Computed values

Crystal  Symmetry  Method  Remark  Formation enthalpy [eV/atom]
KLiSO4  P63  MACE-MPA-0 (machine-learned potential)  -  -2.06
Sb₆Se₅Te  P3m1  PET-OMat-S (machine-learned potential)  doubtful: it includes the strain energy of another functional's geometry  -0.17
Ge₂PbSi  P3m1  MACE-MPA-0 (machine-learned potential)  -  0.24
Rb2Mn8O17  C2/m  PBE+U  -  -1.75
AgBiCs₂Sb₂  P4̄m2  RPBE  -  -0.37
MoSe₃TeW  P3m1  GGA-PBE  doubtful: it includes the strain energy of another functional's geometry  -0.46
CoHfSi₄  Amm2  PET-OMat-S (machine-learned potential)  -  -0.27
C₂VZr  C2/m  r2SCAN+rVV10  doubtful: it includes the strain energy of another functional's geometry  -0.67